With r2SCAN+rVV10, we obtain for the (102) facet of Br<sub>4</sub>RuSc<sub>3</sub> in #62 a surface formation energy of 0.22 J m-2.

With r2SCAN+rVV10, we obtain for the (110) facet of double perovskite CaO<sub>6</sub>Sr<sub>2</sub>W in #14 a surface formation energy of 1.30 J m-2.

Calculations on the (3-1-27) facet of Ba<sub>3</sub>N<sub>21</sub>Ti<sub>14</sub> in #146 with r²SCAN yield a surface formation energy of 0.96 J m-2.

Calculations on the (110) facet of CdMgTe<sub>4</sub>Zn<sub>2</sub> in #121 with r²SCAN yield a surface formation energy of 0.31 J m-2.

Calculations on the (10-14) facet of Ca<sub>3</sub>MoO<sub>6</sub> in #146 with r²SCAN (remark: may be polar) yield a surface formation energy of 1.11 J m-2.

Calculations on the (011) facet of B<sub>3</sub>OsRu<sub>2</sub>Zr<sub>3</sub> in #51 with r²SCAN yield a surface formation energy of 2.93 J m-2.

With r2SCAN+rVV10, we obtain for the (100) facet of Ag<sub>3</sub>Te<sub>4</sub>V in #215 (remark: may be polar) a surface formation energy of 0.45 J m-2.

With r²SCAN, we obtain for the (100) facet of InPt in #198 a surface formation energy of 0.95 J m-2.

With r²SCAN, we obtain for the (11-26) facet of AlHf<sub>2</sub>W<sub>3</sub> in #166 a surface formation energy of 2.72 J m-2.

With r²SCAN, we obtain for the (121) surface of Na3AuGa4Si8O24 in P2 a surface formation energy of 1.10 J m-2.

Calculations on the (01-18) facet of Hf<sub>2</sub>N<sub>4</sub>YZr in #166 with r²SCAN yield a surface formation energy of 1.53 J m-2.

With r²SCAN, we obtain for the (130) facet of C<sub>2</sub>NScZr<sub>2</sub> in #71 a surface formation energy of 1.54 J m-2.

Calculations on the (010) facet of α-Mg<sub>2</sub>O<sub>4</sub>Si with r²SCAN yield a surface formation energy of 1.20 J m-2.

Calculations on the (120) facet of Br<sub>4</sub>CdPb in #19 with r2SCAN+rVV10 yield a surface formation energy of 0.25 J m-2.

With r2SCAN+rVV10, we obtain for the (110) facet of Ba<sub>2</sub>HfO<sub>6</sub>Pd in #225 a surface formation energy of 1.78 J m-2.

With r2SCAN+rVV10, we obtain for the (010) facet of AsB<sub>2</sub>P in #33 a surface formation energy of 1.73 J m-2.